Computed values

Calculations on the band of the O-H stretch of hydrogen-bonded OH bonded to Si (one mode per cell) at the reacting site before the step Hf-O-H* + SiMe3(NMe2) → Hf-O-SiMe3* + HNMe2 (earlier: HfCl4 binds at O-H and loses Cl as HCl, then H2O replaces the grafted group's Cl with OH, releasing HCl (three times)) on Q³ α-cristobalite SiO2(101) surface (4.9 SiOH nm⁻²) (cell area 1.6 nm²) with DFT (PBEsol) yield a mean bond distance of the stretching bonds of 1.007 Å.
With G0W0 from r2SCAN + r2SCAN relaxation energies, we obtain for Nb on Ga's site in GaAl3P4 in P-43m (an ordered alloy) (remark: less sure for a partly filled d or f shell; not converged with the cell's size; not checked against measurements) a charge-state transition level (2+/+) referenced to the VBM of 0.59 eV.
Calculations on an antipolar Pbca ZrO2 (100) slab in vacuum (6 cation layers) (top and bottom surfaces each with 2 HF added per 27 Å², Miller indices of the 10.1 × 5.3 × 5.1 Å cell) with r2SCAN on r2SCAN+rVV10 geometries (remark: not checked against measurements; the bare film is only metastable) yield a total-energy change on adsorption per HF added to the pristine slab (negative if stabilizing) of -2.331 eV.
Calculations on InGaZnO4 (R3m) with B on 6.25% of the Zn sites (7.7×10²⁰ cm⁻³) (crystal with Ga and Zn in separate layers, periodic array of neutral dopants, at the undoped r2SCAN lattice, site symmetry m, no spin-orbit coupling) with r2SCAN meta-GGA (remark: the same calculation in HSE06 missed its lab check; another form is close in energy, and other methods may prefer it) yield a c-axis optical effective mass of the undoped host at the same electron density in the rigid-band approximation of 0.395 m₀ and an optical mass tensor component normal to c for undoped host bands rigidly filled to the same electron density of 0.389 m₀.
Calculations on wurtzite ZnO:In with 12.5% cation-site substitution and 6.25% of cation sites vacant for charge compensation (stress-free, one Zn39In6O48 SQS, most favourable unconstrained ferroelectric reversal path identified in a cell of 48 f.u.) with DFT (PBEsol) (remark: not checked against measurements) yield a polarization switching barrier of 42.1 meV per formula unit.
With ωB97X-D3(BJ), we obtain for the bimolecular gas-phase addition step HBr + WOCl4 → W(OH)BrCl4 a Hirshfeld atomic charge q(W) in the product of 0.61 e.
Calculations on a W_Hf-V_O pair in monoclinic hafnia (charge 0, spin 1, on the O site with 4 Hf at a mean 2.20 Å, about C1 symmetry, nucleus: O with 1 W at 2.16 Å and 3 Hf at 2.17 to 2.20 Å, 2.16 Å from the atom with the most spin) with DD-PBE0 on HSE06 geometries yield an a_iso(¹⁷O) of 1.73 MHz, an A_dip(¹⁷O) (A∥ = A_iso + 2A_dip) of 2.42 MHz, a ¹⁷O quadrupole coupling constant of -1.89 MHz and a spin density integrated over the atom's Voronoi cell of 0.060 electrons.
Calculations on C2H5/Mo(110) with 2.3 acac nm⁻² preadsorbed (1.75 nm² cell, acac: acetylacetonate) with rev-vdW-DF2 (remark: this method missed its lab check on clean surfaces; the layer has a lower arrangement that the search missed; the clean surface's cell may differ in width) yield a ΔE_ads relative to the clean surface (positive = weaker adsorption) of 0.27 eV.
Calculations on the intermediate complex on the reactant side of the transition state for the gas-phase insertion RhCl(PF3)2 + SiCl2 → Rh(SiCl3)(PF3)2 (multiplicity = 1) with ωB97M-V//ωB97X-D3(BJ) (remark: not checked against measurements) yield a ΔH(298 K) relative to separated reactants of -137.4 kJ/mol.
With TASK, we obtain for a Mg_Ga substituent at a Ga dangling-bond site with three N back-bonds near the Si3N4/polar-Al0.25Ga0.75N interfaces (depth 0.6 Å in Al0.25Ga0.75N from interface 1 between metal-polar (0001) Al0.25Ga0.75N and Si3N4) (remark: one site in one model; a metastable level in HSE06; the same calculation in HSE06 missed its lab check) an E_t − E_v (0/-1), Al0.25Ga0.75N of 3.34 eV.
With r2SCAN meta-GGA, we obtain for an O atom (bonded to 3 In and 1 Zn; 2.82 Å from the defect) at an O vacancy (charge 0; the missing O was bonded to 2 In, 1 Ga and 1 Zn; nearest metals In at 1.7 Å, Zn at 1.9 Å, Ga at 2.1 Å, In at 2.7 Å and Zn at 3.7 Å) in amorphous In-Ga-Zn-O (In:Ga:Zn = 2:1:3) (remark: such values missed their lab check; a learned potential made the glass) a ¹⁷O quadrupolar coupling constant C_Q of 4.88 MHz and an asymmetry parameter of the nuclear quadrupole interaction of 0.75.
With LAK on r2SCAN geometries, we obtain for a Zn atom (bonded to 4 O; 3.15 Å from the defect) at an O vacancy (charge +2; the missing O was bonded to 2 In, 1 Ga and 1 Zn; nearest metals Zn at 2.3 Å, In at 2.5 Å, In at 2.7 Å, Ga at 2.9 Å and In at 3.1 Å) in amorphous In-Ga-Zn-O (In:Ga:Zn = 3:1:1) (remark: such values missed their lab check; a learned potential made the glass) a ⁶⁷Zn NQCC (C_Q) of 16.7 MHz.
Calculations on a Fe_Ge center in rutile germania (charge -1, spin 5/2, about D2h symmetry, nucleus: O with 2 Ge at 1.84 to 1.85 Å and 1 Fe at 1.96 Å, 1.96 Å from the atom with the most spin, mean of 4 alike) with PBEsol on HSE06 geometries (remark: the sign means little, as η is near 1) yield a ¹⁷O quadrupole coupling constant of 5.92 MHz.
Calculations on GaN:Mg,Zr (8.33 and 8.33 cat%, respectively), layered hexagonal structure with the layers fixed flat (Ga40Mg4Zr4N48 SQS supercell, one configuration, coherent with wurtzite (0001) at -2% biaxial strain) with r2SCAN+rVV10 (remark: not checked against measurements) yield a total energy difference with respect to the wurtzite-phase film of 543.4 meV per formula unit.
Calculations on the gas-phase formation of MoO(NH2)3Cl and HCl from MoO(NH2)2Cl2 and NH3 by protonolysis with transition-state theory with Eckart tunneling on r2SCAN-D4//ωB97X-D3(BJ) (remark: the same calculation in ωB97M-V missed its lab check on rates; a lower saddle may exist) yield a log₁₀ of the rate coefficient in cm³ molecule⁻¹ s⁻¹ at 100 °C in the high-pressure limit of -19.7, a log₁₀ of the rate coefficient in cm³ molecule⁻¹ s⁻¹ at 200 °C in the high-pressure limit of -18.4, a log₁₀ of the rate coefficient in cm³ molecule⁻¹ s⁻¹ at 300 °C in the high-pressure limit of -17.6 and a log₁₀ of the rate coefficient in cm³ molecule⁻¹ s⁻¹ at 400 °C in the high-pressure limit of -17.0.
Calculations on B on Al's site next to Mg on Al's site in wurtzite AlN in P63mc (charge 0, spin 1/2, about Cs symmetry, nucleus: N with 3 Al at 1.89 to 1.90 Å, with the most spin) with DD-PBE0 on HSE06 geometries yield a ¹⁴N Fermi contact hyperfine constant of 24.5 MHz, a dipolar hyperfine coupling T of ¹⁴N (A∥ = A_iso + 2T) of 37.2 MHz, a ¹⁴N quadrupole coupling constant e²qQ/h of 5.79 MHz and a spin density integrated over the atom's Voronoi cell of 0.820 electrons.
Calculations on a W vacancy near the interface of a-HfO2 on single-layer WS2 (depth 3.1 Å in the WS2 monolayer from interface 2, 6 S neighbours) with r2SCAN+rVV10 (remark: one site in one model; includes a wider rearrangement of the stack; the carrier is trapped on other atoms nearby; not converged with the cell's size; the same calculation in HSE06 missed its lab check) yield a U_eff = E(q+1) + E(q−1) − 2E(q) at q = +2 of 0.35 eV.
With r2SCAN+rVV10, we obtain for a surface Zn atom (bonded to 2 F and 2 O, and to Cl of the adsorbate; 1.3 Å below the adsorbate-free surface's top heavy atom) beside reacted TiCl4 (split into Cl3Ti (on F, O and Zn) and Cl (on Zn)) on fluorinated wurtzite ZnO(10-10), with 11.9 F per nm² (coverage 0.75 per nm²) (remark: the surface is metastable, as it has a lower form; other products may be lower) a smallest bond length d(Zn–F) of 1.94 Å, a maximum Zn–F bond length of 2.07 Å, a smallest bond length d(Zn–O) of 2.05 Å, a maximum Zn–O bond length of 2.09 Å and a length of the Zn-Cl bond to the adsorbed species of 2.35 Å.
With RPBE//rev-vdW-DF2, we obtain for the surface reaction CH3OH(ads) → CH3O(ads) + H(ads) on Rh(111) precovered with 1.9 ethylcyclopentadienyl groups per nm² (surface cell area 1.57 nm²) a reaction barrier measured from the adsorbed reactant of 1.10 eV and an E_a of the reverse step, with the products adsorbed apart as the reference of 0.67 eV.
Calculations on amorphous In-Ga-Zn-O (In:Ga:Zn = 1:3:2) (defect-free) with r2SCAN with semicore states (remark: such values missed their lab check; a learned potential made the glass) yield a mean absolute ¹⁷O quadrupolar coupling constant C_Q averaged over 8 quenched samples of 4.20 MHz, a minimum over 8 quenched structures of the average absolute quadrupolar coupling C_Q for ¹⁷O of 3.91 MHz, a mean absolute ¹⁷O quadrupolar coupling constant C_Q (maximum of 8 quenched samples) of 4.43 MHz, a 1σ scatter of the mean absolute C_Q = e²qQ/h of ¹⁷O over 8 quenched samples of 0.16 MHz, an average absolute ⁶⁷Zn quadrupole coupling constant C_Q over 8 quenched models of 22.5 MHz and a lowest average absolute ⁶⁷Zn quadrupole coupling constant C_Q of 8 quenched models of 20.5 MHz.
With ωB97X-D3(BJ), we obtain for gaseous CoCp(CO)(CNMe)⁺ (doublet, cation of: carbonyl(cyclopentadienyl)(methyl isocyanide)cobalt) a minimum Co–C distance between central atom and ligand of 1.843 Å, a longest centre–ligand distance r_max(Co–C) of 2.141 Å, an angle between two Co–C bonds of 99 deg, a minimum C–Co–Cp angle of 127 deg and a C-Co-Cp angle (max.) of 128 deg.
Calculations on polar orthorhombic (Pca21) Hf0.5Zr0.5O2 (epitaxially strained to the (101) plane of the polar phase at 0% biaxial strain, in its own lowest-energy orientation, single Hf16Zr16O64 SQS) with DFT-LDA (remark: not checked against measurements) yield a shortest pseudocubic lattice parameter of 4.997 Å, an intermediate pseudocubic lattice constant of 5.013 Å and a largest of the three pseudocubic cell lengths of 5.197 Å.
With r2SCAN with HSE06 band edges, we obtain for a Gd_Hf center in hafnon (hafnium silicate) (chemical potentials referenced to the elemental phases) (remark: the guest's 4f shell is frozen; not checked against measurements) a formation energy for E_F in the middle of the band gap of 0.73 eV and a thermodynamically stable charge state at E_F = E_VBM + E_g/2 of -1 e.
Calculations on a C_La center in hexagonal lanthana in P-3m1 (net spin moment: 1 μB for charge -2, 2 μB for charge -3, metastable defect configuration for charge -3) with HISS (remark: it has rearranged away from the named sites; one charge is never the lowest (negative U); the same atoms are lower as another defect; from an extrapolated curve; such values missed their lab check) yield a structural relaxation energy of the q = -3 state from the atomic positions of the q = -2 state of 0.95 eV and a Huang-Rhys parameter for charge state -3, from the relaxed geometry of charge state -2 of 31.
Calculations on Mg on Ti's site in rutile TiO2 in P42/mnm (net spin 0 μB at charge 0 and 1 μB at charge -1, in a metastable form at charge -1) with DD-r2SCAN (remark: the same atoms are lower as another defect; one charge is never the lowest (negative U); depends on the cell's size; from an extrapolated curve; such barriers missed their lab check, and real ones can be far lower) yield a ΔE_b for electron capture, q = 0 (classical, from potential energy curves along the configuration coordinate) of 0.04 eV and a Marcus barrier for electron capture in charge state 0 of 0.05 eV.
Calculations on diffusion of the pair of substitutional Si and a vacancy on Cu sites along the (101)[010] symmetric tilt grain boundary in θ-CuAl2 with DFT (PBEsol) (remark: not checked against measurements; a lower structure of the clean boundary exists) yield an energy change on moving the defect from bulk CuAl2 to the boundary (negative if energetically favourable) of -0.03 eV.
With r2SCAN meta-GGA, we obtain for a Zn atom (bonded to 4 O; to 5 O without the defect; 3.40 Å from the defect) at an O vacancy (charge 0; the missing O was bonded to 3 In; nearest metals In at 2.0 Å, In at 2.3 Å, In at 2.6 Å, Zn at 3.2 Å and Zn at 3.3 Å) in amorphous In-Zn-O with In:Zn = 1:1 (remark: not checked against measurements; a learned potential made the glass; it may ionize in a larger cell; with the core hole its sign may differ) a Zn 1s binding energy shift without final-state effects, relative to the Zn average in the defect-free film of 0.24 eV and a defect-induced initial-state shift in the Zn 1s binding energy of the same atom of 0.13 eV.
Calculations on CHOH on the (10-15) face of ruthenium precovered by 1,3-cyclohexadiene at 1.2 per nm² (1.69 nm² cell, chd: 1,3-cyclohexadiene) with r2SCAN+rVV10//rev-vdW-DF2 (remark: the same calculation in rev-vdW-DF2 missed its lab check on clean surfaces; the clean surface's cell may differ in width) yield a ΔE_ads relative to the clean surface (positive = weaker adsorption) of -0.03 eV.
Calculations on Ga on Al's site next to a vacancy of O in α-Al2O3 in R-3c (net spin 1 μB at charge -1 and 0 μB at charge -2) with DD-r2SCAN (remark: such values missed their lab check) yield a vertical emission energy for radiative electron capture at charge state -1 of 0.08 eV, a vertical excitation energy from the defect level to the CBM, initial charge state -2 of 3.26 eV, a vertical transition energy for radiative hole capture, initial charge state -2 of 6.89 eV and a vertical optical transition energy for hole ionization at q = -1 of 10.07 eV.
With HSE06 on r2SCAN geometries, we obtain for a Zn atom (bonded to 5 O at 1.94 to 2.38 Å) in amorphous Ga-Zn-O with Ga:Zn = 1:1 (undefected host, quenched structure no. 8) (remark: such values missed their lab check; a learned potential made the glass) a ⁶⁷Zn NQCC (C_Q) of 12.5 MHz.
Calculations on a Zn atom (bonded to 4 O; 3.45 Å from the defect) at interstitial H (charge -1; as a hydroxyl; nearest metals Zn at 2.2 Å, Zn at 2.4 Å, Zn at 2.4 Å, Zn at 2.5 Å and Zn at 2.6 Å) in amorphous Ga-Zn-O with Ga:Zn = 1:2 with LAK on r2SCAN geometries (remark: such values missed their lab check; a learned potential made the glass; metals trap two of the electrons, and in HSE06 such forms are almost never as stable as charge +1; includes a lasting rearrangement of the glass) yield a ⁶⁷Zn NQCC (C_Q) of 24.2 MHz.
Calculations on the gas-phase protolysis AlCl3 + HBr → AlBrCl2 + HCl with ωB97M-V//ωB97X-D3(BJ) yield an enthalpy of reaction at 298 K of 1.9 kJ/mol, a molar Gibbs energy change on reaction at 100 °C and a pressure of 1 bar of -1.2 kJ/mol, a molar Gibbs energy change on reaction at 200 °C and a pressure of 1 bar of -1.9 kJ/mol, a molar Gibbs energy change on reaction at 300 °C and a pressure of 1 bar of -2.7 kJ/mol and a molar Gibbs energy change on reaction at 400 °C and a pressure of 1 bar of -3.4 kJ/mol.